Calculated properties

Within LDA, Ga4Al3P3Sb4 [R3m] is found to have a calculated ε(lowest unoccupied) − ε(highest occupied) of 0.000 eV.
A neutral hafnium interstitial in ordered Hf0.75Ti0.25SSe [P-3m1] (periodic cell with 36 atoms) was studied in AK13, where its calculated ε(lowest unoccupied) − ε(highest occupied) equals 0.000 eV.
Zn substituting for In in TlSe-type InGaTe2 [I4/mcm] (12.5% Zn) was studied in r2SCAN, where its calculated ε(lowest unoccupied) − ε(highest occupied) equals 0.000 eV.
Within HSE06, C substituting for As in Sr3As2 [P-3m1] (1 in 12) is found to have a calculated ε(lowest unoccupied) − ε(highest occupied) of 1.265 eV, a total spin moment m_s of the cell of 1 μ_B and a maximum site-projected spin moment of 0.363 μ_B.
Within LDA, a neutral phosphorus interstitial in Ga4Al4N7P [Cm] (periodic cell with 32 atoms) is found to have a calculated ε(lowest unoccupied) − ε(highest occupied) of 0.000 eV.
Within PBEsol, Sb substituting for Ge in cubic antiperovskite Ca3GeO [Pm-3m] (1 in 8) is found to have a calculated ε(lowest unoccupied) − ε(highest occupied) of 0.000 eV.
Within HSE06, Ge substituting for As (site 5 of 6) in In3Ga4PAs6 [Cm] (16.7% Ge) is found to have a calculated ε(lowest unoccupied) − ε(highest occupied) of 0.000 eV.
Within PBEsol, SrGaP [Pnma] is found to have a calculated ε(lowest unoccupied) − ε(highest occupied) of 0.000 eV.
MoSn2O6 [P4_2/mnm] was studied in HSE06, where its calculated ε(lowest unoccupied) − ε(highest occupied) equals 1.587 eV and its maximum site-projected spin moment equals 1.274 μ_B.
A neutral missing tin atom in CdSnAs2 [P-4m2] (periodic cell with 32 atoms) was studied in HSE06, where its calculated ε(lowest unoccupied) − ε(highest occupied) equals 0.000 eV.
Substitutional lead on the indium site (next to 1 As and 3 P) in In2Ga4PAs5 [P3m1] (25% Pb substitution) was studied in HSE12s (remark: doubtful: the cell isn't fully relaxed), where its calculated ε(lowest unoccupied) − ε(highest occupied) equals 0.000 eV, its total spin moment m_s of the cell equals 1 μ_B and its maximum site-projected spin moment equals 0.223 μ_B.
Within PBEsol0, substitutional chlorine on the sulfur site (site 3 of 4) in ordered Hf0.5Zr0.5SSe [P3m1] (site fraction 1/12) is found to have a calculated ε(lowest unoccupied) − ε(highest occupied) of 0.000 eV.